DFT results

With r2SCAN with spin–orbit coupling, we obtain for ordered Cd0.2Zn0.8Se (R3m) a conductivity-to-relaxation-time ratio (undoped, a direction, 900 K) of 0.0015 ×10¹⁸ per Ω m s and a ratio of c-axis electrical conductivity to relaxation time at 900 K without doping of 0.0013 ×10¹⁸ per Ω m s.

With r2SCAN+U, we obtain for CoVO4 (C2/m) a Co-projected mean phonon frequency of 348 cm⁻¹, a V-projected mean phonon frequency of 376 cm⁻¹ and an O-projected mean phonon frequency of 499 cm⁻¹.

With r2SCAN meta-GGA, we obtain for Ba3Zn5In2O11 (F-43m) a vib. free energy (50 K) of 52 meV atom⁻¹, a vib. free energy (100 K) of 49 meV atom⁻¹, a vib. free energy (200 K) of 36 meV atom⁻¹, a vib. free energy (298 K) of 14 meV atom⁻¹, a vib. free energy (600 K) of -92 meV atom⁻¹ and a vib. free energy (1000 K) of -289 meV atom⁻¹.

Calculations on conduction electrons in palladium disulfide (C2/m) with r2SCAN with spin–orbit coupling (remark: The undoped crystal's own electrons and holes change the coefficient by 10 μV/K or more up to 10¹⁹ per cm³ at 300 K, up to 10²⁰ at 600 K and up to 10²⁰ at 900 K, and the second set's often at heavier doping and lower temperature too. Those values hang on the gap, and on giving electrons and holes the same relaxation time. r2SCAN usually makes a gap too narrow. HSE06 gives these bands a gap of 0.84 eV) yield a thermopower at 900 K for a doping level of 1e+18 cm⁻³ of -70 uV/K, a thermopower at 900 K for a doping level of 1e+19 cm⁻³ of -81 uV/K, a thermopower at 900 K for a doping level of 1e+20 cm⁻³ of -166 uV/K and a thermopower at 900 K for a doping level of 1e+21 cm⁻³ of -150 uV/K.

Calculations on BaY2PdO5 (P4/mbm) with r2SCAN meta-GGA yield an rms thermal displacement of Ba atoms parallel to c at 298 K of 0.090 angstrom, a Ba RMS displacement ⊥ c at 298 K of 0.079 angstrom, an rms thermal displacement of Y atoms parallel to c at 298 K of 0.067 angstrom, an Y RMS displacement ⊥ c at 298 K of 0.066 angstrom, an rms thermal displacement of Pd atoms parallel to c at 298 K of 0.051 angstrom and a Pd RMS displacement ⊥ c at 298 K of 0.062 angstrom.

With r2SCAN with spin–orbit coupling, we obtain for p-type carriers in hydroxylborite (Mg3(BO3)(OH)3) (remark: The holes are so heavy that they may hop rather than move in bands, which the calculation assumes) a thermopower at 900 K for a doping level of 1e+18 cm⁻³ of 910 uV/K, a thermopower at 900 K for a doping level of 1e+19 cm⁻³ of 712 uV/K, a thermopower at 900 K for a doping level of 1e+20 cm⁻³ of 513 uV/K and a thermopower at 900 K for a doping level of 1e+21 cm⁻³ of 312 uV/K.

Calculations on ScTe (P63/mmc) with PBEsol with spin–orbit coupling yield a λ_e-ph of 0.29, a share of the total EPC constant due to the three lowest-frequency phonon branches of 28 %, a superconducting critical temperature T_c of 0.00 K, an anisotropic superconducting transition temperature of 0.00 K, an electronic heat capacity coefficient renormalised by electron-phonon coupling of 3.5 mJ/(K² mol of formula units) and an electronic density of states N(E_F) for both spin directions of 0.58 per eV per atom.

With r2SCAN meta-GGA, we obtain for Sm2OS2 (P21/c) (at a temperature of 300 K) a phonon thermal conductivity of 3.5 W/mK, a lattice contribution to thermal conductivity in the isotopically pure limit of 3.6 W/mK, a lattice thermal conductivity at a crystallite size of 100 nm of 2.4 W/mK, a phonon thermal diffusivity of 2.0 mm²/s, an isochoric volumetric heat capacity of 1.80 MJ/(m³ K) and an anharmonic linewidth/frequency (heat-capacity-weighted, %) of 1.6.